DFT results

1. AuLaMgTe<sub>3</sub> in No. 11: r2SCAN+rVV10 density of states effective mass for electrons 0.54 m0, effective density of states in the conduction band at 300 K 9.8e+18 per cm³, energy separation to the next conduction band 0.66 eV, hole effective mass m<sub>p</sub>* 0.32 m0, valence-band density-of-states effective mass 0.56 m0, effective density of states in the valence band at 300 K 1.1e+19 per cm³
2. BiLuSe<sub>3</sub> in No. 160: r2SCAN+rVV10 density of states effective mass for electrons 0.36 m0, effective density of states in the conduction band at 300 K 5.5e+18 per cm³, energy separation to the next conduction band 0.79 eV, hole effective mass m<sub>p</sub>* 0.71 m0, valence-band density-of-states effective mass 1.2 m0, effective density of states in the valence band at 300 K 3.2e+19 per cm³
3. H<sub>6</sub>MnNa<sub>2</sub>Rb in No. 14: r2SCAN meta-GGA density of states effective mass for electrons 1.8 m0, effective density of states in the conduction band at 300 K 5.8e+19 per cm³, energy separation to the next conduction band of the same spin 0.01 eV, hole effective mass m<sub>p</sub>* 17 m0, valence-band density-of-states effective mass 11 m0, effective density of states in the valence band at 300 K 9.2e+20 per cm³
4. F<sub>6</sub>MgSnZn in No. 149: r2SCAN meta-GGA density of states effective mass for electrons 0.63 m0, effective density of states in the conduction band at 300 K 1.2e+19 per cm³, energy separation to the next conduction band 1.69 eV, hole effective mass m<sub>p</sub>* 1.3 m0, valence-band density-of-states effective mass 2.0 m0, effective density of states in the valence band at 300 K 6.9e+19 per cm³
5. CeNa<sub>4</sub>O<sub>4</sub> in No. 12: r2SCAN meta-GGA density of states effective mass for electrons 20 m0, effective density of states in the conduction band at 300 K 2.3e+21 per cm³, energy separation to the next conduction band 0.16 eV, hole effective mass m<sub>p</sub>* 5.8 m0, valence-band density-of-states effective mass 11 m0, effective density of states in the valence band at 300 K 9.2e+20 per cm³
6. Cl<sub>6</sub>CsIn<sub>2</sub>Np in No. 146: r2SCAN+rVV10 density of states effective mass for electrons 18 m0, effective density of states in the conduction band at 300 K 1.9e+21 per cm³, energy separation to the next conduction band of the same spin 0.10 eV, exchange splitting between the conduction band minima of the two spin channels 0.57 eV, valence-band density-of-states effective mass 17 m0, effective density of states in the valence band at 300 K 1.8e+21 per cm³
7. Mo<sub>2</sub>S<sub>6</sub>W in No. 187: r2SCAN+rVV10 density of states effective mass for electrons 2.7 m0, effective density of states in the conduction band at 300 K 1.1e+20 per cm³, energy separation to the next conduction band 0.00 eV, hole effective mass m<sub>p</sub>* 0.98 m0, valence-band density-of-states effective mass 0.92 m0, effective density of states in the valence band at 300 K 2.2e+19 per cm³
8. SrCr2O7 in P42/nmc: r2SCAN meta-GGA density of states effective mass for electrons 9.0 m0, effective density of states in the conduction band at 300 K 6.8e+20 per cm³, energy separation to the next conduction band 0.00 eV, hole effective mass m<sub>p</sub>* 32 m0, valence-band density-of-states effective mass 19 m0, effective density of states in the valence band at 300 K 2.1e+21 per cm³
9. AsCaSbSrZn in No. 36: r2SCAN+rVV10 density of states effective mass for electrons 0.17 m0, effective density of states in the conduction band at 300 K 1.7e+18 per cm³, energy separation to the next conduction band 0.47 eV, hole effective mass m<sub>p</sub>* 0.54 m0, valence-band density-of-states effective mass 0.90 m0, effective density of states in the valence band at 300 K 2.1e+19 per cm³
10. C2H4N4O in P21/c: r2SCAN+rVV10 density of states effective mass for electrons 7.1 m0, effective density of states in the conduction band at 300 K 4.7e+20 per cm³, energy separation to the next conduction band 0.00 eV, hole effective mass m<sub>p</sub>* 9.1 m0, valence-band density-of-states effective mass 10 m0, effective density of states in the valence band at 300 K 8.5e+20 per cm³
11. ClFe<sub>24</sub>K<sub>6</sub>LiS<sub>26</sub> in No. 25: r2SCAN meta-GGA density of states effective mass for electrons 4.7 m0, effective density of states in the conduction band at 300 K 2.5e+20 per cm³, energy separation to the next conduction band of the same spin 0.00 eV, exchange splitting between the conduction band minima of the two spin channels 0.02 eV, hole effective mass m<sub>p</sub>* 36 m0, valence-band density-of-states effective mass 8.4 m0
12. Mg2Pd3O8 in C2/m: r2SCAN meta-GGA density of states effective mass for electrons 3.5 m0, effective density of states in the conduction band at 300 K 1.6e+20 per cm³, energy separation to the next conduction band 0.21 eV, hole effective mass m<sub>p</sub>* 3.0 m0, valence-band density-of-states effective mass 3.1 m0, effective density of states in the valence band at 300 K 1.4e+20 per cm³
13. O<sub>8</sub>P<sub>2</sub>SrZr in No. 164: r2SCAN meta-GGA density of states effective mass for electrons 0.93 m0, effective density of states in the conduction band at 300 K 2.3e+19 per cm³, energy separation to the next conduction band 0.52 eV, hole effective mass m<sub>p</sub>* 7.5 m0, valence-band density-of-states effective mass 7.3 m0, effective density of states in the valence band at 300 K 5e+20 per cm³
14. Na2Ag2CaCl6 in C2/m: r2SCAN+rVV10 density of states effective mass for electrons 0.41 m0, effective density of states in the conduction band at 300 K 6.5e+18 per cm³, energy separation to the next conduction band 2.00 eV, hole effective mass m<sub>p</sub>* 5.0 m0, valence-band density-of-states effective mass 11 m0, effective density of states in the valence band at 300 K 8.7e+20 per cm³
15. C<sub>11</sub>H<sub>7</sub>NO<sub>2</sub> in No. 2: r2SCAN+rVV10 density of states effective mass for electrons 8.4 m0, effective density of states in the conduction band at 300 K 6.1e+20 per cm³, energy separation to the next conduction band 0.06 eV, hole effective mass m<sub>p</sub>* 5.0 m0, valence-band density-of-states effective mass 5.6 m0, effective density of states in the valence band at 300 K 3.3e+20 per cm³
16. AlF<sub>6</sub>KPd in No. 149: r2SCAN meta-GGA density of states effective mass for electrons 19 m0, effective density of states in the conduction band at 300 K 2.1e+21 per cm³, energy separation to the next conduction band of the same spin 0.03 eV, hole effective mass m<sub>p</sub>* 42 m0, valence-band density-of-states effective mass 23 m0, effective density of states in the valence band at 300 K 2.8e+21 per cm³